Computed values

Task: estimate the r2SCAN meta-GGA result for cubic Zn₄NbZr (F-43m).
Answer: formation enthalpy -0.28 eV per atom

Q: What does r2SCAN+rVV10 give for rhombohedral AgNa₂Sb (R3m)?
A: The formation enthalpy is -0.37 eV per atom.

Task: estimate the GGA-PBEsol result for Pd4H3 (R-3m).
Answer: formation enthalpy -0.15 eV per atom

Q: What does r2SCAN+rVV10 give for rhombohedral ordered In₀.₅Al₀.₅SiTe₃ (R3)?
A: The formation enthalpy is -0.31 eV per atom.

Task: estimate the r2SCAN+D4 result for orthorhombic ordered ScOI₀.₅Cl₀.₅ (Pmm2).
Answer: formation enthalpy -3.06 eV per atom

Q: What does r2SCAN meta-GGA give for phenacite (Be₂SiO₄)?
A: The formation enthalpy is -3.02 eV per atom.
Experimentally, Be2SiO4 (R-3) has a formation enthalpy of -2143 kJ/mol, or -3.1723 eV/atom (phenacite, 298 K).

Task: estimate the r2SCAN meta-GGA result for CaPt3As (I4mm).
Answer: formation enthalpy -0.78 eV per atom

Task: estimate the r2SCAN meta-GGA result for SrMg2Sn2 (I4/mmm).
Answer: formation enthalpy -0.51 eV per atom

Task: estimate the r2SCAN meta-GGA result for chalcopyrite AlLiTe₂.
Answer: formation enthalpy -0.85 eV per atom

Q: What does r2SCAN meta-GGA give for tetragonal AlAcSi (I4₁md)?
A: The formation enthalpy is -0.64 eV per atom.

Task: estimate the GGA-PBEsol result for tetragonal CoS (P4/nmm).
Answer: formation enthalpy -0.49 eV per atom
As measured, CoS (P63/mmc) has a formation enthalpy of -20.2 kcal/mol (298 K).

Task: estimate the r2SCAN+D4 result for hexagonal HgF₂ (P-62m).
Answer: formation enthalpy -1.62 eV per atom
As measured, HgF2 (cubic, Fm-3m) has a formation enthalpy of -422.6 kJ/mol (298 K).

Task: estimate the GGA-PBEsol result for Sc2TiTc3 (P-3m1).
Answer: formation enthalpy -0.16 eV per atom

Q: What does r2SCAN+rVV10 give for Rb7Au3O2 (I4/mmm)?
A: The formation enthalpy is -0.65 eV per atom.

Task: estimate the HSE06 hybrid DFT result for rhombohedral MnNiTl₂O₆ (R3).
Answer: formation enthalpy -1.05 eV per atom

Task: estimate the GGA-PBEsol result for SrAlTcO6 (F-43m).
Answer: formation enthalpy -2.20 eV per atom

Task: estimate the r2SCAN+rVV10 result for Hf3ZrHg5 (I4mm).
Answer: formation enthalpy -0.15 eV per atom

Q: What does HSE06 hybrid DFT give for tetragonal NbK₂SbO₆ (I4/mmm)?
A: The formation enthalpy is -2.07 eV per atom.

Q: What does r2SCAN meta-GGA give for monoclinic WTlRbO₄ (C2)?
A: The formation enthalpy is -2.07 eV per atom.

Q: What does r2SCAN+D4 give for Cu3I2Cl (Imm2)?
A: The formation enthalpy is -0.28 eV per atom.

Q: What does HSE06 hybrid DFT give for monoclinic Ga₂BAs₃O₁₂ (C2)?
A: The formation enthalpy is -1.63 eV per atom.

Task: estimate the r2SCAN meta-GGA result for monoclinic CaNaBO₃ (C2/m).
Answer: formation enthalpy -2.73 eV per atom

Task: estimate the vdW-DF-cx result for tetragonal Pt₃PdLi₄H₄ (P4/mmm).
Answer: formation enthalpy -0.40 eV per atom

Task: estimate the r2SCAN+rVV10 result for tetragonal BeSb₂ (P-4m2).
Answer: formation enthalpy 0.43 eV per atom

Q: What does r2SCAN meta-GGA give for tetragonal VSbO₄ (I4₁/a)?
A: The formation enthalpy is -1.97 eV per atom.

Task: estimate the r2SCAN meta-GGA result for YNiC (P4/mmm).
Answer: formation enthalpy -0.38 eV per atom

Task: estimate the r2SCAN meta-GGA result for tetragonal ScTlBr₂F₂ (P4/mmm).
Answer: formation enthalpy -2.66 eV per atom

Q: What does r2SCAN meta-GGA give for hexagonal ScSi₂ (P6/mmm)?
A: The formation enthalpy is -0.37 eV per atom.

Q: What does r2SCAN meta-GGA give for KYOsH6 (F-43m)?
A: The formation enthalpy is -0.49 eV per atom.

Q: What does r2SCAN+rVV10 give for orthorhombic BeIBr (Pmm2)?
A: The formation enthalpy is -0.84 eV per atom.

Q: What does GGA-PBEsol give for orthorhombic Cu₂Pt₄IrRh₂ (Immm)?
A: The formation enthalpy is -0.02 eV per atom.

Q: What does r2SCAN meta-GGA give for RbAu5P2 (I4/mmm)?
A: The formation enthalpy is -0.24 eV per atom.